{"compound": "tetragonal SrSnO3", "method": "DFT-LDA", "formation energy [eV/atom]": -2.64}
{"compound": "trigonal Hf2SnPtSe8", "space_group": "P3m1", "system": "using the Hf2SnPtS8 cell parameters", "method": "rVV10", "theoretical band gap [eV]": 0.00}
{"compound": "tetragonal BeTe", "space_group": "P42/mnm", "system": "[110] axis strained uniaxially by +1%", "method": "DFT (PBEsol)", "lowest optical phonon at the zone centre (negative if imaginary) [cm⁻¹]": 22.99, "mean electronic relative permittivity": 7.135, "long-wavelength refractive index (mean over directions)": 2.671, "experiment": "unstrained BeTe (F-43m): refractive index 2.65 (at 589 nm); unstrained BeTe (zinc blende, F-43m): electronic permittivity 7 (298 K, infrared reflection)"}
{"compound": "LaScGe2O7", "space_group": "C2", "method": "DFT (PBEsol)", "static dielectric constant": 13.4}